Computed values

- Si3Ge (P-4m2) with Al on 2.08% of the Si sites (7.5×10²⁰ cm⁻³), ordered alloy, periodic array of neutral dopants, site beside 2 Si and 2 Ge, at the undoped r2SCAN lattice, site symmetry mm2, no spin-orbit coupling: LAK on r2SCAN geometries (remark: not checked against measurements; another form is close in energy, and other methods may prefer it) number of free holes contributed by each dopant atom 1
- Mo segregant at the coincidence interface between Rh(111) and β-Si3N4(0001), ground-state solute site, one solute per 1.56 nm² of interface, lattice-matched at 25:3 surface cells with a 30° twist, Si3N4 strained by 2% and 2%: r2SCAN (remark: an idealized interface, with no sites tried inside the Si3N4) r_min(Mo–Rh) measured from the solute 2.57 Å, Bader charge of the molybdenum solute 1.10 e, Hirshfeld magnetic moment of the Mo solute 0.00 μB, Voronoi cell volume of the Mo solute 13.5 Å^3
- monatomic nitrogen adsorbed on the (110) facet of gamma-phase TiAl terminated by aluminum atoms: rev-vdW-DF2 closest N(ads)–Ti(surf) contact 1.95 Å, closest N(ads)–Al(surf) contact 1.96 Å
- one N atom replacing one O atom in a-InGaZnO4 at a reduced density of 5.24 g/cm³, average over sites: HISS (remark: a learned potential made the glass; not checked against measurements, and a related check on crystals missed) (+/-) defect level below the bottom of the conduction band 1.47 eV, (+/-) defect level above the top of the valence band 1.94 eV
- cubic BAs (F-43m), Co on B's site, charge -1, 3 unpaired electrons, no free-carrier scattering, 1e20 defects/cm³: HSE06 (partly with r2SCAN force constants) + T-matrix and Boltzmann transport (remark: the same calculation in r2SCAN missed its lab check on dopants that give free carriers; leaves out scattering by the defect's spin or reorientation; from a small supercell, whose images affect the defect strongly) average inverse relaxation time for phonon-defect scattering at 1.5 THz (force-constant change ΔK only) 0.26 ns⁻¹, average inverse relaxation time for phonon-defect scattering at 2 THz (force-constant change ΔK only) 0.89 ns⁻¹, average inverse relaxation time for phonon-defect scattering at 3 THz (force-constant change ΔK only) 6.3 ns⁻¹, average inverse relaxation time for phonon-defect scattering at 4 THz (force-constant change ΔK only) 56 ns⁻¹, average inverse relaxation time for phonon-defect scattering at 6 THz (force-constant change ΔK only) 66 ns⁻¹, average inverse relaxation time for phonon-defect scattering at 8 THz (force-constant change ΔK only) 38 ns⁻¹
- bare RuAl(110), S atom (bonded to 2 Ru and Al of the surface) of reacted COS (split into CO (on Ru) and S (on Al and Ru)), coverage 1.00 per nm²: PBEsol ΔSCF on r2SCAN+rVV10 geometries (remark: not checked against measurements; other products may be lower) S 2p3/2 CLS vs. C-bonded S in gas-phase COS (WF of the adsorbate-free surface added) -4.40 eV
- GaAs, N on the As site neighboring a vacancy on the As sublattice, charge 0, spin 1/2, about C1 symmetry, nucleus: As with 4 Ga at 2.44 to 2.56 Å, 2.56 Å from the atom with the most spin: HSE06 (remark: this charge is never the stable one; the sign means little, as η is near 1) CQ(⁷⁵As) 28.3 MHz, quadrupole asymmetry parameter 0.94
- Co at the hcp Ru Σ7 (21-30)[0001] symmetric tilt GB, areal solute density 1/0.61 nm⁻²: PBEsol (remark: only its sign in r2SCAN was checked against measurements; the host has moments that may be an artifact) ΔW_sep per solute atom (Rice-Wang), as-cleaved solute site, negative for embrittlement 0.14 eV